Simulation summary

At the WC level, Al2 Mo1 O6 (P-31m) shows a mean atomic volume of 9.4 Å³ per atom.